Computed values

DLPNO-CCSD(T)/CBS//B3LYP-D4 plus ωB97M-V/SMD solvation predicts that Si-Ge bond breaking by F⁻(aq) in SiGe modeled as a SiH3-GeH3 cluster (plus 3 explicit H2O, etchant conc. 1 M, proceeding associatively) (remark: this method missed its lab check) has a Gibbs free energy of association of the separated reactants into the reactant complex at 25 °C of 37.8 kJ mol⁻¹, a free energy of the Si–F bond-forming transition state TS1 relative to the isolated reactants at 25 °C of 58.2 kJ mol⁻¹, a ΔG for forming the first intermediate, an adduct, from the separate reactants at 25 °C of 46.6 kJ mol⁻¹, a free energy of intermediate 2, with the bond cleaved and a new group on the centre, relative to the isolated reactants at 25 °C of 62.1 kJ mol⁻¹, a Gibbs energy at 25 °C of the third reaction intermediate (bond broken, new group bonded to the center) minus that of the separated reactants of 62.6 kJ mol⁻¹ and a fourth transition-state free energy with respect to infinitely separated reactants (hydrogen transfer, 25 °C) of 78.6 kJ mol⁻¹. LC-ωPBE-D3(BJ)/SMD//B3LYP-D4 gives the aqueous-phase attack of the OH⁻ ion that cleaves the Si–N bond of Si(OH)3-NH2 (a cluster representing silicon nitride) (plus 3 explicit H2O, etchant conc. 1 M, proceeding associatively) (remark: this method missed its lab check) a Gibbs free energy of association of the separated reactants into the reactant complex at 25 °C of 1.5 kJ mol⁻¹, a free energy of the Si–O bond-forming transition state TS1 relative to the isolated reactants at 25 °C of 48.3 kJ mol⁻¹, a ΔG for forming the first intermediate, an adduct, from the separate reactants at 25 °C of 23.3 kJ mol⁻¹, a Gibbs energy ΔG of transition state 2 (transfer of hydrogen) relative to the infinitely separated reactants at 25 °C of 35.7 kJ mol⁻¹, a relative free energy at 25 °C of the adduct formed as the second intermediate, with the sum of the isolated reactants set to zero of 8.9 kJ mol⁻¹ and a relative Gibbs energy of the third transition state (hydrogen transfer, 25 °C, separated reactants = 0) of 11.7 kJ mol⁻¹. PBE0-D3(BJ)/SMD//B3LYP-D4 predicts that Si(CH3)2(OH)–CH3 + F⁻(aq) (Si–C cleavage, low-k OSG cluster model) (3 more waters included explicitly, 1 mol dm⁻³ etchant, proceeds directly with no adduct) (remark: this method missed its lab check) has a Gibbs free energy of association of the separated reactants into the reactant complex at 25 °C of 24.4 kJ mol⁻¹, a Gibbs energy of the transition state relative to the separated reactants (Si-F forms, Si-C breaks and H transfer, 25 °C) of 172.8 kJ/mol and a relative free energy of the product complex (PC) at 25 °C, with the sum of the isolated reactants set to zero of -53.2 kJ mol⁻¹. ωB97M-V/C-PCM//B3LYP-D4 gives H3O⁺-mediated Hf–O bond hydrolysis in Hf(OH)3–OHf(OH)3 (HfO2 cluster model) in aqueous solution (1 further explicit water, etchant at 1 mol/L, hydrolysis) (remark: this method missed its lab check; includes the metal's uptake of water; the metal may hold too few waters; with so few waters the separated reactants lie too high, so the etchant seems too reactive; forms with a further bridge, which can be much lower, were left out) a Gibbs free energy of association of the separated reactants into the reactant complex at 25 °C of -108.0 kJ mol⁻¹, a relative Gibbs free energy of the Hf–O cleavage TS at 25 °C (separated reactants = 0) of -29.7 kJ mol⁻¹ and a relative free energy of the product complex (PC) at 25 °C, with the sum of the isolated reactants set to zero of -26.5 kJ mol⁻¹. ωB97M-V/SMD//B3LYP-D4 predicts that SiH(SiH3)2-H + HF (Si-H cleavage in water, Si cluster model) (plus 3 explicit H2O, etchant conc. 1 M, proceeding associatively) (remark: this method missed its lab check) has a Gibbs free energy of association of the separated reactants into the reactant complex at 25 °C of 29.4 kJ mol⁻¹, a free energy of TS1 with respect to the isolated reactants at 25 °C (Si–F formation with 2 H transfers) of 85.8 kJ mol⁻¹, a G_rel of the intermediate (adduct, 25 °C, separated reactants as reference) of 85.6 kJ mol⁻¹ and a relative free energy of the product complex (PC) at 25 °C, with the sum of the isolated reactants set to zero of -31.8 kJ mol⁻¹. PBE0-D3(BJ)/SMD//B3LYP-D4 predicts that the reaction of Si(NH2)(OH)2-N(SiH3)2 (SiN cluster model) with liquid water to break the Si-N bond (microsolvated by 3 additional waters, in pure water, associative channel) (remark: this method missed its lab check) has a Gibbs free energy of association of the separated reactants into the reactant complex at 25 °C of 8.2 kJ mol⁻¹, a free energy of TS1 with respect to the isolated reactants at 25 °C (Si–O formation with 2 H transfers) of 54.1 kJ mol⁻¹, a ΔG for forming the first intermediate, an adduct, from the separate reactants at 25 °C of 4.3 kJ mol⁻¹, a relative free energy at 25 °C of the adduct formed as the second intermediate, with the sum of the isolated reactants set to zero of 53.7 kJ mol⁻¹ and a relative free energy of the product complex (PC) at 25 °C, with the sum of the isolated reactants set to zero of -30.6 kJ mol⁻¹. LC-ωPBE-D3(BJ)/SMD//B3LYP-D4 gives aqueous-phase Si–H bond scission by H2O with HF assistance in the Si model cluster Si(SiH3)3-H (plus 3 explicit H2O, etchant conc. 1 M, proceeding associatively) (remark: this method missed its lab check) a Gibbs free energy of association of the separated reactants into the reactant complex at 25 °C of 28.8 kJ mol⁻¹, a free energy of TS1 with respect to the isolated reactants at 25 °C (Si–O formation with 2 H transfers) of 138.2 kJ mol⁻¹, a G_rel of the intermediate (adduct, 25 °C, separated reactants as reference) of 132.4 kJ mol⁻¹ and a relative free energy of the product complex (PC) at 25 °C, with the sum of the isolated reactants set to zero of -8.1 kJ mol⁻¹. r2SCAN-D4/SMD//B3LYP-D4 gives B–O bond scission via acidic hydrolysis with H3O⁺(aq) in the B(OH)2–OSi(OH)3 cluster model of borosilicate glass (1 further explicit water, etchant at 1 mol/L, associative path) (remark: this method missed its lab check; with so few waters the separated reactants lie too high, so the etchant seems too reactive) a Gibbs free energy of association of the separated reactants into the reactant complex at 25 °C of 16.2 kJ mol⁻¹, a free energy of the B–O bond-forming transition state TS1 relative to the isolated reactants at 25 °C of 55.8 kJ mol⁻¹, a ΔG for forming the first intermediate, an adduct, from the separate reactants at 25 °C of 47.2 kJ mol⁻¹, a relative free energy at 25 °C of the adduct formed as the second intermediate, with the sum of the isolated reactants set to zero of 72.0 kJ mol⁻¹, a G(TS3, B-O breaking + H transfer) − G(separated reactants) at 25 °C of 72.3 kJ mol⁻¹ and a relative free energy of the product complex (PC) at 25 °C, with the sum of the isolated reactants set to zero of 31.8 kJ mol⁻¹.